Calculated properties

| Formula | Case | Method | Remark | Result |
|---|---|---|---|---|
| the reaction AlH2(CH3CH(CH3)O)* → AlH2* + CH3CH(CH3)O* on Al-terminated γ-TiAl(110) | - | harmonic transition-state theory on RPBE//rev-vdW-DF2 | - | lg(k_fwd/s⁻¹) at 200 °C 5.6; lg(k_fwd/s⁻¹) at 300 °C 6.9; lg(k_fwd/s⁻¹) at 400 °C 7.7; 300 °C reverse rate constant per site at unit coverages, log10(k/s⁻¹) 9.9; log10 of the reaction probability per gas-surface collision at 300 °C 0.0 |
| CO adsorbed on Ru(10-11) | - | detailed balance with unit sticking on r²SCAN+rVV10//rev-vdW-DF2 | the same calculation in rev-vdW-DF2 missed its lab check on binding energies | lg(k_des/s⁻¹) at T = 200 °C -8.8; lg(k_des/s⁻¹) at T = 300 °C -4.5; lg(k_des/s⁻¹) at T = 400 °C -1.5 |
| gaseous HfCpBr⁻ | doublet, anion of: bromo(cyclopentadienyl)hafnium | B2GP-PLYP-D3(BJ)//ωB97X-D3(BJ) | - | electronic energy difference E(quartet) − E(doublet) 0.40 eV |
| sinoite (Si₂ON₂) | F-on-O substitution (FO) | DD-RSH-CAM | the carriers may be the host's own; a further charge may be stable; this method missed its lab check | highest thermodynamically stable charge state 1 e; lowest stable charge state -1 e |